{"compound": "clean (100) surface of TiN", "system": "reaction RuCp2 → C10H9Ru* + H* (by C-H scission, on the surface's metal atoms; RuCp2 = bis(cyclopentadienyl)ruthenium) at a full inhibitor layer of trimethoxy(propyl)silane (bound by Si(nPr)(OMe)3 → SiC5H13O2* + CH3O*; 1.7 per nm²), less one molecule per cell,, 1.78 nm² surface unit cell, gas-phase pressure of 10 Pa", "method": "transition-state theory on r2SCAN+rVV10", "remark": "not checked against measurements; assumes that the H is carried off; from a constrained structure, not a true saddle; other bonds change too; with estimated vibrations", "log10 of the net rate per site in s⁻¹ at 150 °C, for this reaction in the absence of competing ones": 3.5, "log10 of the net rate per site in s⁻¹ at 250 °C, for this reaction in the absence of competing ones": 3.0, "log10 of the net rate per site in s⁻¹ at 350 °C, for this reaction in the absence of competing ones": 2.6}
{"compound": "an extra Cu atom in fluorosilicate glass (SiOF) with 7% F", "system": "charge +1, mean over cells", "method": "r2SCAN+rVV10 on r2SCAN geometries", "remark": "not checked against measurements; the glass is a bond-switching model", "Em (10 Å, from lowest-energy site) [eV]": 0.62}
{"compound": "bare W(110)", "system": "C atom (in C4H10AlO; bonded to 3 H and C; one of 2 alike) of reacted AlMe2(OiPr) (split into C4H10AlO (on W) and CH3 (on W)), coverage 0.88 per nm²", "method": "r2SCAN ΔSCF on r2SCAN+rVV10 geometries", "remark": "not checked against measurements; other products may be lower", "core-level C 1s binding-energy shift (relative to C bonded to 3 H and C in gaseous AlMe2(OiPr), after adding the adsorbate-free surface's work function) [eV]": -0.60, "initial-state part of the C 1s shift (relative to C bonded to 3 H and C in gaseous AlMe2(OiPr), after adding the adsorbate-free surface's work function) [eV]": 1.45, "final-state (screening) part of the C 1s shift (relative to C bonded to 3 H and C in gaseous AlMe2(OiPr), after adding the adsorbate-free surface's work function) [eV]": -2.05}
{"compound": "rhombohedral LaAlO3", "space_group": "R-3c", "system": "vacancy of Al next to a vacancy of O, charge -1, atom: Al with 6 O at 1.82 to 1.92 Å, 3.8 Å from the defect", "method": "r2SCAN ΔSCF", "remark": "such values missed their lab check, which had only other elements", "Al 2p core-electron binding energy shift (ΔCEBE) relative to the pristine lattice [eV]": -0.44, "initial-state contribution to the Al 2p core-level shift relative to the perfect crystal [eV]": -0.42, "final-state contribution to the Al 2p core-level shift relative to the perfect crystal [eV]": -0.02}
{"compound": "ZrF4 bulk phase", "space_group": "C2/c", "system": "etch reaction ZrF4(s) + 3 HCl(g) → ZrFCl3(g) + 3 HF(g)", "method": "r2SCAN+rVV10", "ΔE_rxn per atom removed (overall reaction) [eV]": 3.18}
{"compound": "amorphous In-Ga-Zn oxide (In:Ga:Zn = 3:1:1)", "system": "O atom (neighbours Ga at 1.85 Å (which has 4 O), In at 2.10 Å (5 O), In at 2.19 Å (6 O)), defect-free, quenched sample 2", "method": "r2SCAN ΔSCF", "remark": "not checked against measurements; a learned potential made the glass", "ΔEB(O 1s) with respect to the pristine-film O average [eV]": 0.33}
{"compound": "wet-etch step in which aqueous OH⁻ breaks the Ti-O bond of the TiO2 cluster model TiF3-OTi(OH)3", "system": "3 more waters included explicitly, 1 mol dm⁻³ etchant, proceeds by hydrolysis", "method": "ωB97M-V/C-PCM//B3LYP-D4", "remark": "this method missed its lab check; includes the metal's uptake of water; the metal may hold too few waters; forms with a further bridge, which can be much lower, were left out", "free energy of the pre-reaction complex with respect to the isolated reactants at 25 °C [kJ/mol]": -98.3, "free energy barrier to Ti–O bond breaking measured from the isolated reactants at 25 °C [kJ/mol]": -60.0, "free energy of the product complex with respect to the isolated reactants at 25 °C [kJ/mol]": -86.8}
{"compound": "amorphous Si3N4 with 4.3 NH2 and 4.3 NH per nm²", "system": "reaction N-H* + RuCp2 → N-Ru(C5H5)* + CpH (RuCp2 = bis(cyclopentadienyl)ruthenium) at a full inhibitor layer of acetylacetone (enol) (bound by Hacac + NH2* → C5H7O2* + NH3; 3.4 per nm²), less one molecule per cell,, 1.16 nm² cell", "method": "ωB97M-V//r2SCAN+rVV10", "remark": "not checked against measurements; its edge-sharing tetrahedra may be unusually reactive; one patch of a glass that a learned potential made; the slab has a lower form", "apparent barrier (transition state vs. separated reactants) [eV]": 3.22, "reaction barrier from the adsorbed state [eV]": 4.03, "shift of the transition-state energy by the inhibitor, inhibited less uninhibited surface, each at its best site [eV]": 1.10, "E(adsorbed products) − E(separated reactants) [eV]": 2.52, "E(separated products) − E(separated reactants) [eV]": 2.68}
{"compound": "pristine Ru(0001)", "system": "reaction AlEt3 → AlEt2* + Et* (AlEt3 = triethylaluminium) at a full inhibitor layer of aniline (bound by aniline → C6H6N* + ½ H2; 1.9 per nm²), 1.57 nm² periodic slab model", "method": "rev-vdW-DF2//r2SCAN+rVV10", "remark": "not checked against measurements", "E(adsorbed products) − E(separated reactants) [eV]": -2.17}
{"compound": "perovskite CaTiO3 with 4 Zr for Ti in 8 formula units", "system": "one quasi-random cell, stress-free, space group P1, pseudocubic axes a ≤ b ≤ c", "method": "DFT (PBEsol)", "remark": "not checked against measurements; includes local shifts around the defects", "mean Ti polar displacement along the a axis [Å]": 0.068, "average polar displacement of Ti along b [Å]": 0.049, "polar displacement parallel to c averaged over titanium sites [Å]": 0.065}
{"compound": "reaction of adsorbed N(CH3)2 with adsorbed NH3 to form adsorbed HN(CH3)2 and NH2 on Mo(110)", "method": "RPBE//rev-vdW-DF2", "remark": "not checked against measurements", "reaction energy for separately adsorbed reactants and products [eV]": -0.17}
{"compound": "Σ83 [11-2](735) symmetric tilt GB in FCC Al", "method": "r2SCAN meta-GGA", "radius of the largest sphere that contains no nucleus [Å]": 2.26}
{"compound": "4H-SiC(0001) with each outermost Si atom capped by a single OH", "system": "reaction O-H* + Ru(EtCp)2 → O-Ru(EtCp)* + EtCpH (Ru(EtCp)2 = bis(ethylcyclopentadienyl)ruthenium), 0.98 nm² periodic slab model", "method": "r2SCAN+rVV10", "remark": "not checked against measurements; on the hexagonally stacked one of this polytype's two terraces", "E(separated products) − E(separated reactants) [eV]": 1.50}
{"compound": "amorphous oxide with a metal composition of In:Ga:Zn = 3:2:1", "system": "Zn atom (bonded to 4 O at 1.89 to 2.05 Å) (the higher in coupling of 2 such), defect-free, melt-quenched sample 2", "method": "r2SCAN with semicore states", "remark": "such values missed their lab check; a learned potential made the glass", "zinc-67 quadrupolar coupling C_Q [MHz]": 21.2}
{"compound": "otherwise clean pseudomorphic Si0.25Ge0.75(001)-2×1 on Si (−3.0% in-plane strain)", "system": "reaction H* + H* → H2(g) (recombinative desorption) at neighbouring atoms of two dimers in one row (Si-H and Si-H), 2.36 nm² simulation cell", "method": "transition-state theory on rev-vdW-DF2//r2SCAN+rVV10", "remark": "r2SCAN+rVV10 missed its lab check on barriers; a state with two lone dangling bonds may have a lower, spin-polarized form; one random arrangement of the alloy", "log10(k/s⁻¹) at 300 °C": -1.4, "log10(k/s⁻¹) at 400 °C": 0.7, "log10(k/s⁻¹) at 500 °C": 2.4}
{"compound": "amorphous Ga2O3", "system": "O atom (neighbours Ga at 1.88 Å (which has 4 O), Ga at 1.89 Å (4 O), Ga at 1.95 Å (5 O); 1.97 Å from the defect) at an O vacancy (charge +2; the missing O was bonded to 2 Ga; nearest metals Ga at 2.4 Å, Ga at 2.7 Å, Ga at 3.0 Å, Ga at 3.3 Å and Ga at 3.5 Å)", "method": "r2SCAN meta-GGA", "remark": "such values missed their lab check; a learned potential made the glass", "¹⁷O C_Q [MHz]": 6.24, "quadrupolar asymmetry": 0.42}
{"compound": "Si(100)-2×1:Cl, with a single Cl on every dimer atom", "system": "(dimethylamino)trimethylsilane adsorbed, 1.18 nm² periodic slab model", "method": "r2SCAN+rVV10", "change in the cell's dipole moment on adsorption (positive if its positive end points outward) [e Å]": 0.12, "adsorption-energy ZPE correction [eV]": 0.02, "entropy change upon adsorption within the harmonic approximation, T = 250 °C, p = 1 bar [J/(mol K)]": -168}
{"compound": "Ca-Hf co-doped wurtzite GaN with 8.33% Ca and 8.33% Hf on the cation sites", "system": "(0001) film, 0% biaxial strain, one Ga40Ca4Hf4N48 SQS, single-domain", "method": "DFT-LDA", "remark": "the same calculation in r2SCAN+rVV10 missed its lab check", "d33,f (clamped film, out-of-plane) [pm/V]": 3.90}
{"compound": "baddeleyite (ZrO2)", "system": "tungsten-for-zirconium substitution", "method": "DD-RSH-CAM", "emission FWHM at 300 K for hole capture in charge state +1 [eV]": 0.69}
{"compound": "threefold-coordinated Ge atom with one dangling bond and three Ge neighbours, near the interface between GeO2 and Ge(001)", "system": "1.5 Å into the Ge from interface 2, total charge 0, reaction: Ge• + H2 → Ge-H + H", "method": "HSE06 + transition-state theory with a kT/h prefactor", "remark": "one path at one site in one model; the released atom ends up bonded, not free; the reactants have a lower arrangement; not checked against measurements", "base-10 logarithm of the zero-point-corrected forward rate in s⁻¹ at 125 °C": 4.2, "base-10 logarithm of the zero-point-corrected forward rate in s⁻¹ at 400 °C": 8.0}
{"compound": "hafnon (HfSiO4)", "system": "nitrogen-for-oxygen substitution, charge 0, spin 1/2, about Cs symmetry, nucleus: O with 1 Si at 1.63 Å and 2 Hf at 2.11 to 2.26 Å, 3.04 Å from the atom with the most spin, mean of 2 alike", "method": "HSE06 hybrid DFT", "smallest-magnitude principal value of the ¹⁷O hyperfine tensor [MHz]": -0.22, "oxygen-17 hyperfine interaction tensor eigenvalue with the middle absolute value [MHz]": -0.38, "¹⁷O A-tensor eigenvalue of largest magnitude [MHz]": -5.01, "core-polarisation term of the isotropic ¹⁷O HFCC [MHz]": 1.11}
{"compound": "cubic Mo3Al", "space_group": "No. 223", "system": "freestanding 0.75-nm-thick (111)-oriented thin film, 11 atomic layers, Al-terminated on both sides, T = 300 K, transport along [1-21]", "method": "r2SCAN meta-GGA", "remark": "not checked against measurements; very sensitive to the Fermi level", "ballistic Landauer conductance per unit width at μ − EF = -0.2 eV [G₀/nm]": 2.62, "ballistic Landauer conductance per unit width at μ − EF = -0.1 eV [G₀/nm]": 2.36, "ballistic Landauer conductance per unit width at μ − EF = +0.1 eV [G₀/nm]": 2.98, "ballistic Landauer conductance per unit width at μ − EF = +0.2 eV [G₀/nm]": 2.74}
{"compound": "OH-terminated amorphous SiO2 (4.1 OH nm⁻²)", "system": "reaction O-H* + Ru(dmbd)(CO)3 → O-Ru(CO)3(dmbd·H)* (Ru(dmbd)(CO)3 = tricarbonyl(2,3-dimethylbutadiene)ruthenium) at a full inhibitor layer of trimethoxy(propyl)silane (bound by Si(nPr)(OMe)3 + H* → SiC5H13O2* + CH4O; 2.8 per nm²), less one molecule per cell,, 1.45 nm² periodic slab model", "method": "optB88-vdW//r2SCAN+rVV10", "remark": "not checked against measurements; one patch of a glass that a learned potential made; the slab has a lower form", "E(adsorbed products) − E(separated reactants) [eV]": -0.10}
{"compound": "amorphous oxide with a metal composition of In:Ga:Zn = 10:1:1", "system": "O atom (bonded to 3 In; to 4 In without the defect; 2.65 Å from the defect) at an O vacancy (charge +2; the missing O was bonded to 3 In; nearest metals In at 2.4 Å, In at 2.6 Å, In at 2.9 Å, In at 2.9 Å and Zn at 3.2 Å)", "method": "r2SCAN meta-GGA", "remark": "such values missed their lab check; a learned potential made the glass", "¹⁷O C_Q [MHz]": 5.10, "quadrupolar asymmetry": 0.03}
{"compound": "gaseous SO2", "system": "name: sulfur dioxide", "method": "B2GP-PLYP-D3(BJ)//ωB97X-D3(BJ)", "remark": "not checked against measurements", "adiabatic IP [eV]": 12.23, "vertical electron affinity [eV]": 0.75, "vertical photodetachment energy of the anion [eV]": 1.37}
{"compound": "vapor-phase elimination of atomic O from CrO2(NH2)2 to give CrO(NH2)2", "method": "B2GP-PLYP-D3(BJ)//ωB97X-D3(BJ)", "remark": "not checked against measurements; the double hybrid and the other functionals disagree; a structure keeps a stray imaginary mode; spin-contaminated", "bond dissociation energy (BDE) at 0 K [eV]": 6.31}
{"compound": "gas-phase dissociative ionization e⁻ + SnEt2Cl2 → SnEtCl2⁺ + C2H5 + 2 e⁻", "method": "r2SCAN-D4//ωB97X-D3(BJ)", "remark": "not checked against measurements", "0 K thermochemical threshold energy [eV]": 10.09}
{"compound": "F_O defect in a-In-Zn-O (In/Zn = 2/1)", "system": "on the site of a host O formerly bound to In (2.07 Å), In (2.15 Å), In (2.23 Å) and In (2.52 Å)", "method": "DD-PBE0", "remark": "a learned potential made the glass; not checked against measurements; one site in one model", "reaction energy ΔE for V_O (charge 0) + ½F2 → filled site (charge +1) with EF at the conduction band minimum (negative if favourable) [eV]": -3.95, "reaction energy ΔE for V_O (charge +2) + ½F2 → filled site (charge +1) with EF at the conduction band minimum (negative if favourable) [eV]": -4.81}
{"compound": "gas-phase reaction Ir(OAc)3 → Ir(OAc)2 + OAc", "method": "a collision-limit estimate on ωB97M(2)//PBE0-D3(BJ)", "remark": "not checked against measurements", "log₁₀ of the upper-bound high-pressure-limit rate coefficient in s⁻¹ at 200 °C": -17.2, "log₁₀ of the upper-bound high-pressure-limit rate coefficient in s⁻¹ at 300 °C": -10.7, "log₁₀ of the upper-bound high-pressure-limit rate coefficient in s⁻¹ at 400 °C": -6.1}
{"compound": "MoNiP2", "space_group": "P63/mmc", "system": "r2SCAN structure", "method": "PBEsol + Boltzmann transport with a constant relaxation time", "remark": "the same calculation in r2SCAN missed its lab check on Hall coefficients for a constant mean free path; the mean Hall coefficient's sign depends on the scattering that is assumed", "ordinary RH at 295 K (H ∥ a, low-field limit, negative if electron-like) [×10⁻¹⁰ m³/C]": 3.50, "low-field ordinary Hall coefficient RH at 295 K for B ∥ c [×10⁻¹⁰ m³/C]": -6.57, "direction-averaged ordinary low-field Hall coefficient RH at 295 K (negative for electrons) [×10⁻¹⁰ m³/C]": 0.145}
{"compound": "gaseous RhCp(C2Me2)(CO)", "system": "name: (2-butyne)(carbonyl)(cyclopentadienyl)rhodium", "method": "ωB97M-V//ωB97X-D3(BJ)", "ΔE for cation relaxation from the neutral equilibrium structure [eV]": -0.59}
{"compound": "N on O's site in amorphous In-Ga oxide (In:Ga = 1:1)", "system": "at an O site originally bonded to In at 2.05 Å, In at 2.06 Å, In at 2.09 Å, Fermi level at the conduction band minimum, against ½N2 and ½O2", "method": "HSE06 hybrid DFT", "remark": "a learned potential made the glass; not checked against measurements, and a related check on crystals missed; one site in one model", "energy of formation for charge state +1 [eV]": 4.97, "energy of formation for charge state -1 [eV]": 4.22}